{"compound": "SrY₂S₃", "space_group": "P-3m1, No. 164", "system": "P-3m1 ordered phase, 17% dissimilar pairs", "method": "MACE-MPA-0 (machine-learned potential)", "ΔH_f [eV atom⁻¹]": -2.03}
{"compound": "KLiNb₂O₆", "space_group": "R3, No. 146", "method": "DFT-LDA", "ΔH_f [eV atom⁻¹]": -2.99}
{"compound": "BaRhIrSi2", "space_group": "I-4m2", "method": "PET-OMat-S (machine-learned potential)", "ΔH_f [eV atom⁻¹]": -0.83}
{"compound": "Li₄SrAs₂", "space_group": "R-3m, No. 166", "method": "GGA-PBEsol", "ΔH_f [eV atom⁻¹]": -0.87}
{"compound": "Sc₂PdGa₂", "space_group": "P4/mbm, No. 127", "method": "r²SCAN", "ΔH_f [eV atom⁻¹]": -0.81}
{"compound": "Nb₄W₃Mo₂", "space_group": "P-3m1, No. 164", "method": "MS1", "ΔH_f [eV atom⁻¹]": -0.11}
{"compound": "BeCd₆S₇", "space_group": "R3m, No. 160", "method": "GAM", "remark": "doubtful: it includes the strain energy of another functional's geometry", "ΔH_f [eV atom⁻¹]": -0.47}
{"compound": "Ge₅Se₃Te₂", "space_group": "R-3m, No. 166", "method": "MS2", "remark": "doubtful: it includes the strain energy of another functional's geometry", "ΔH_f [eV atom⁻¹]": -0.13}
{"compound": "Na₂PdO₃", "space_group": "C2/m, No. 12", "method": "GGA-PBEsol", "ΔH_f [eV atom⁻¹]": -1.17}
{"compound": "Zr₃S", "space_group": "P6₃22, No. 182", "method": "r²SCAN", "ΔH_f [eV atom⁻¹]": -0.87}
{"compound": "LaAsS4", "space_group": "I41/a", "method": "SevenNet-0 (machine-learned potential)", "ΔH_f [eV atom⁻¹]": -0.87}
{"compound": "VGe2", "space_group": "Fddd", "method": "PET-OMAD-S (machine-learned potential)", "ΔH_f [eV atom⁻¹]": -0.26}
{"compound": "Cd₃Hg₃S₂Te₄", "space_group": "P3m1, No. 156", "method": "HSE", "remark": "doubtful: it includes the strain energy of another functional's geometry", "ΔH_f [eV atom⁻¹]": -0.40}
{"compound": "Hf₂Cr₃Si", "space_group": "P6₃/mmc, No. 194", "method": "GGA-PBEsol", "ΔH_f [eV atom⁻¹]": -0.37}
{"compound": "YbPd₅Al₂", "space_group": "I4/mmm, No. 139", "method": "r²SCAN", "ΔH_f [eV atom⁻¹]": -0.95}
{"compound": "YPd₂Zn", "space_group": "Pmma, No. 51", "method": "GGA-PBEsol", "ΔH_f [eV atom⁻¹]": -0.66}